Simulation summary

1. BaIrAgIn2 (P4/mmm): r²SCAN mean Bader basin volume (Ba) 30.2 Å³, mean Bader basin volume (Ir) 26.0 Å³, mean Bader basin volume (Ag) 28.3 Å³, mean Bader basin volume (In) 28.0 Å³
2. VAlGe (P4/nmm, No. 129): r²SCAN mean Bader basin volume (V) 11.7 Å³, mean Bader basin volume (Al) 9.4 Å³, mean Bader basin volume (Ge) 25.0 Å³
3. Zr4IrPd (Cmmm, No. 65): r²SCAN mean Bader basin volume (Zr) 16.8 Å³, mean Bader basin volume (Ir) 26.4 Å³, mean Bader basin volume (Pd) 21.8 Å³
4. BaCo2S3 (Cmcm, No. 63): r²SCAN mean Bader basin volume (Ba) 27.7 Å³, mean Bader basin volume (Co) 11.8 Å³, mean Bader basin volume (S) 27.1 Å³
5. In2Se5 (C2/c, No. 15): r²SCAN+rVV10 mean Bader basin volume (In) 19.7 Å³, mean Bader basin volume (Se) 30.9 Å³
6. CaMg3Ni2 (P6/mmm, No. 191): r²SCAN mean Bader basin volume (Ca) 15.5 Å³, mean Bader basin volume (Mg) 9.0 Å³, mean Bader basin volume (Ni) 36.7 Å³
7. C14H8Br6 (P-1, No. 2): r²SCAN+rVV10 mean Bader basin volume (C) 9.3 Å³, mean Bader basin volume (H) 5.9 Å³, mean Bader basin volume (Br) 35.6 Å³
8. Bi2Po2Se (R-3m): r²SCAN+rVV10 mean Bader basin volume (Bi) 27.4 Å³, mean Bader basin volume (Po) 42.6 Å³, mean Bader basin volume (Se) 30.8 Å³
9. Sr2Cu4GeAs3 (P-4m2, No. 115): r²SCAN mean Bader basin volume (Sr) 17.8 Å³, mean Bader basin volume (Cu) 14.7 Å³, mean Bader basin volume (Ge) 20.2 Å³, mean Bader basin volume (As) 23.5 Å³
10. dilanthanum trisulfide (I-42d, No. 122): r²SCAN+rVV10 mean Bader basin volume (La) 20.4 Å³, mean Bader basin volume (S) 27.8 Å³
11. Ti6SnBi2 (P-62m): r²SCAN mean Bader basin volume (Ti) 14.0 Å³, mean Bader basin volume (Sn) 29.2 Å³, mean Bader basin volume (Bi) 32.7 Å³
12. GdCuSnSe2S (Cmcm): r²SCAN mean Bader basin volume (Gd) 16.7 Å³, mean Bader basin volume (Cu) 13.8 Å³, mean Bader basin volume (Sn) 23.2 Å³, mean Bader basin volume (Se) 29.6 Å³, mean Bader basin volume (S) 25.1 Å³
13. VFeRh14 (P4/mmm, No. 123): r²SCAN mean Bader basin volume (V) 9.1 Å³, mean Bader basin volume (Fe) 9.8 Å³, mean Bader basin volume (Rh) 14.2 Å³
14. V2Fe2Co (Cmcm): r²SCAN mean Bader basin volume (V) 10.2 Å³, mean Bader basin volume (Fe) 13.1 Å³, mean Bader basin volume (Co) 13.6 Å³
15. K2SnTa6Br18 (R-3, No. 148): r²SCAN+rVV10 mean Bader basin volume (K) 23.1 Å³, mean Bader basin volume (Sn) 23.6 Å³, mean Bader basin volume (Ta) 14.7 Å³, mean Bader basin volume (Br) 32.2 Å³
16. SrFeGe2 (P21/m, No. 11): r²SCAN mean Bader basin volume (Sr) 18.8 Å³, mean Bader basin volume (Fe) 15.6 Å³, mean Bader basin volume (Ge) 24.6 Å³
17. Mg5PdPt6 (Immm, No. 71): r²SCAN mean Bader basin volume (Mg) 5.1 Å³, mean Bader basin volume (Pd) 16.8 Å³, mean Bader basin volume (Pt) 23.7 Å³
18. CsYInSe3 (P21/m, No. 11): r²SCAN+rVV10 mean Bader basin volume (Cs) 38.1 Å³, mean Bader basin volume (Y) 15.1 Å³, mean Bader basin volume (In) 23.7 Å³, mean Bader basin volume (Se) 38.7 Å³
19. Sr2As (Pnnm): r²SCAN+rVV10 mean Bader basin volume (Sr) 32.3 Å³, mean Bader basin volume (As) 57.6 Å³
20. CaIn2O4 (Pnma): r²SCAN mean Bader basin volume (Ca) 11.6 Å³, mean Bader basin volume (In) 11.6 Å³, mean Bader basin volume (O) 13.3 Å³
21. KGaPu2Cl8 (P2/m, No. 10): r²SCAN+U mean Bader basin volume (K) 21.6 Å³, mean Bader basin volume (Ga) 24.8 Å³, mean Bader basin volume (Pu) 21.1 Å³, mean Bader basin volume (Cl) 35.9 Å³
22. Ba2CaMg (P4/mmm, No. 123): r²SCAN mean Bader basin volume (Ba) 40.6 Å³, mean Bader basin volume (Ca) 61.2 Å³, mean Bader basin volume (Mg) 51.0 Å³
23. FeNi3Zn (C2/m, No. 12): r²SCAN mean Bader basin volume (Fe) 10.7 Å³, mean Bader basin volume (Ni) 11.5 Å³, mean Bader basin volume (Zn) 11.0 Å³
24. CuAsO3 (Pmma, No. 51): r²SCAN+rVV10 mean Bader basin volume (Cu) 11.1 Å³, mean Bader basin volume (As) 10.0 Å³, mean Bader basin volume (O) 13.4 Å³
25. Pd4Au2Zn3 (C2/m, No. 12): r²SCAN mean Bader basin volume (Pd) 16.3 Å³, mean Bader basin volume (Au) 18.1 Å³, mean Bader basin volume (Zn) 10.9 Å³
26. NiCr5O9 (P-3, No. 147): r²SCAN+U mean Bader basin volume (Ni) 8.6 Å³, mean Bader basin volume (Cr) 7.5 Å³, mean Bader basin volume (O) 11.0 Å³
27. lanthanum ultraphosphate (P1, No. 1): r²SCAN mean Bader basin volume (La) 18.2 Å³, mean Bader basin volume (P) 2.9 Å³, mean Bader basin volume (O) 17.0 Å³
28. KSrFeAmO6 (F-43m, No. 216): r²SCAN+U mean Bader basin volume (K) 16.1 Å³, mean Bader basin volume (Sr) 17.0 Å³, mean Bader basin volume (Fe) 7.2 Å³, mean Bader basin volume (Am) 13.4 Å³, mean Bader basin volume (O) 13.3 Å³
29. YRhPt (Imma, No. 74): r²SCAN mean Bader basin volume (Y) 14.6 Å³, mean Bader basin volume (Rh) 18.7 Å³, mean Bader basin volume (Pt) 21.0 Å³
30. Ba5Os3O15Cl (P63cm): r²SCAN mean Bader basin volume (Ba) 23.8 Å³, mean Bader basin volume (Os) 11.5 Å³, mean Bader basin volume (Cl) 34.1 Å³, mean Bader basin volume (O) 14.7 Å³
31. Y2PdGe2 (C2/m, No. 12): r²SCAN mean Bader basin volume (Y) 16.4 Å³, mean Bader basin volume (Pd) 22.2 Å³, mean Bader basin volume (Ge) 24.6 Å³
32. Sr2AcNpN4 (P2/m, No. 10): r²SCAN mean Bader basin volume (Sr) 18.1 Å³, mean Bader basin volume (Ac) 22.4 Å³, mean Bader basin volume (Np) 17.2 Å³, mean Bader basin volume (N) 17.3 Å³